[r²SCAN+U] calcium copper tin oxide (CaCu3Sn4O12) (Im-3): B_0 = 202 GPa